Calculated properties

According to r2SCAN, TlAgNpS3 (Cmcm) has a field gradient Vzz (Tl) of -5.19 ×10²¹ V/m², a field gradient's asymmetry (Tl) of 0.01, a field gradient Vzz (Ag) of -7.31 ×10²¹ V/m² and a field gradient's asymmetry (Ag) of 0.02.
At the r2SCAN level, tetragonal CoSn4 (P4/mmm, no. 123) shows a field gradient Vzz (Co) of 1.06 ×10²¹ V/m², a field gradient's asymmetry (Co) of 0.00, a quadrupole coupling size (Co) of 10.8 MHz, a highest NQR line (Co) of 2.31 MHz, a field gradient Vzz (Sn) of 11.7 ×10²¹ V/m² and a field gradient's asymmetry (Sn) of 0.63.
At the r2SCAN level, FeAu3 (P4/mmm) shows a field gradient Vzz (Fe) of 6.89 ×10²¹ V/m² and a field gradient's asymmetry (Fe) of 0.01.
According to r2SCAN, tetragonal BaAgZnGe2 (I-4m2, no. 119) has a field gradient Vzz (Ba) of 3.31 ×10²¹ V/m², a field gradient's asymmetry (Ba) of 0.00, a quadrupole coupling size (Ba) of 18.9 MHz, a highest NQR line (Ba) of 9.43 MHz, a field gradient Vzz (Ag) of -2.98 ×10²¹ V/m² and a field gradient's asymmetry (Ag) of 0.00.
According to r2SCAN, RbZnBe3F9 (P-6c2) has a field gradient Vzz (Rb) of 5.20 ×10²¹ V/m², a field gradient's asymmetry (Rb) of 0.00, a quadrupole coupling size (Rb) of 16.8 MHz, a highest NQR line (Rb) of 8.39 MHz, a field gradient Vzz (Zn) of -0.34 ×10²¹ V/m² and a field gradient's asymmetry (Zn) of 0.00.
At the r2SCAN level, tetragonal MgCu5In2 (P4/mmm, no. 123) shows a field gradient Vzz (Mg) of -0.27 ×10²¹ V/m², a field gradient's asymmetry (Mg) of 0.00, a quadrupole coupling size (Mg) of 1.28 MHz and a highest NQR line (Mg) of 0.384 MHz.
According to r2SCAN, Pd2NiAl (I4/mmm) has a field gradient Vzz (Pd) of 5.06 ×10²¹ V/m², a field gradient's asymmetry (Pd) of 0.00, a quadrupole coupling size (Pd) of 80.8 MHz, a highest NQR line (Pd) of 24.2 MHz, a field gradient Vzz (Ni) of 0.40 ×10²¹ V/m² and a field gradient's asymmetry (Ni) of 0.68.
At the r2SCAN level, tetragonal NbV2Pd9 (P4/mmm, no. 123) shows a field gradient Vzz (Nb) of -0.85 ×10²¹ V/m², a field gradient's asymmetry (Nb) of 0.00, a quadrupole coupling size (Nb) of 6.58 MHz, a highest NQR line (Nb) of 1.10 MHz, a field gradient Vzz (V) of 2.11 ×10²¹ V/m² and a field gradient's asymmetry (V) of 0.00.
At the r2SCAN+rVV10 level, monoclinic (NH4)2NbOF5 (C2/c, no. 15) shows a field gradient Vzz (Nb) of -6.95 ×10²¹ V/m², a field gradient's asymmetry (Nb) of 0.44, a quadrupole coupling size (Nb) of 53.8 MHz, a highest NQR line (Nb) of 8.82 MHz, a field gradient Vzz (O) of -3.56 ×10²¹ V/m² and a field gradient's asymmetry (O) of 0.38.
According to r2SCAN+rVV10, orthorhombic ordered K1.5Li0.5Te (Ibam, no. 72) has a field gradient Vzz (Li) of 0.034 ×10²¹ V/m², a field gradient's asymmetry (Li) of 0.06, a quadrupole coupling size (Li) of 0.033 MHz, a highest NQR line (Li) of 0.017 MHz, a field gradient Vzz (Te) of 5.00 ×10²¹ V/m² and a field gradient's asymmetry (Te) of 0.72.
At the r2SCAN level, hexagonal BaAgZn (P-6m2, no. 187) shows a field gradient Vzz (Zn) of 5.63 ×10²¹ V/m², a field gradient's asymmetry (Zn) of 0.00, a quadrupole coupling size (Zn) of 16.6 MHz and a highest NQR line (Zn) of 4.99 MHz.
According to r2SCAN, monoclinic RaIn2O4 (P21/m, no. 11) has a field gradient Vzz (Ra) of -16.5 ×10²¹ V/m² and a field gradient's asymmetry (Ra) of 0.33.